Compound; Space group; System; Method; Remark; Result
ordered InTe0.5Se0.5; Cm, #8; -; r2SCAN+D3(BJ); -; formation enthalpy -0.55 eV/atom
LaOS; Cmce, #64; (110) surface, film thickness 8.2 Å; HSE06@PBE; -; electron affinity χ 1.37 eV
HfS8Sn2Zr; C2/m, #12; -; PET-MAD-S 1.6+D3(BJ) (machine-learned potential); -; mixing energy relative to ZrSnS4 and HfSnS4 in the Imma structure -1.031 meV atom⁻¹
tetragonal tungsten silicide; -; neutral N interstitial (N_i), Si-rich case, periodic cell with 27 atoms; PBE; doubtful: it includes the strain energy of another functional's geometry; defect formation enthalpy ΔH_f 3.11 eV
ordered Sn0.375Si0.625; Pm, #6; -; r²SCAN; -; atomic volume 25.2 Å^3/atom
AlGa2InO6; Cm, #8; -; AM05; -; atomic volume 11.4 Å^3/atom
E-phase NiSiTi; -; (001) surface, film thickness 3.5 Å; PBEsol; -; average DOS within approximately ±0.2 eV of the Fermi level 1.165 states/eV per atom
α-PbO; P4/nmm; sheet, 2 layers; rev-vdW-DF2; -; "mean nearest-neighbour (NN) spacing 2.338 angstrom; separation of the outermost nuclei along the surface normal 7.550 angstrom; average interlayer distance d 5.143 angstrom"
SSe2Zn3; P3m1, #156; (11-20) surface, film thickness 8.0 Å; PBE; -; computed bandgap energy 2.01 eV
Ca4Hf3ZrS12; Pm; neutral S vacancy (site 7 of 12), 40-atom cell, from the pure elements; r2SCAN+D3(BJ); doubtful: it includes the strain energy of another functional's geometry; defect formation enthalpy ΔH_f 4.06 eV
ZrGeSi; F222; (110) surface, 4.4 Å film; r²SCAN; -; work function Φ 3.77 eV
ordered In0.8Ga0.2Sb; Imm2, #44; -; r²SCAN; -; "ρ 5.573 g/cm³; mean nearest-neighbour (NN) spacing 2.768 angstrom; cell parameter a 4.578 angstrom; unit-cell parameter b 22.89 angstrom; cell length c 6.469 angstrom; average distance between Sb and its 4 nearest neighbours 2.804 angstrom"
O1-nickel(IV) oxide; -; at a (0001) biaxial strain of -0.5%; PBE+D3(BJ); -; "cell parameter a 2.804 angstrom; cell length c 4.409 angstrom"
orthorhombic zinc silicon nitride; -; -; PBEsol; -; formation enthalpy -0.93 eV/atom
AgCd; P-6m2, #187; -; PBEsol; -; "average DOS within approximately ±0.2 eV of the Fermi level 0.309 states/eV per atom; ⟨v_F⟩ 12.28 10⁵ m/s"
ordered W0.5Mo0.5Se2; P-6m2, #187; neutral Se vacancy defect (Vac_Se) (next to 3 W), vs. pure elements, 24 atoms/cell; rVV10; -; defect formation enthalpy ΔH_f 2.92 eV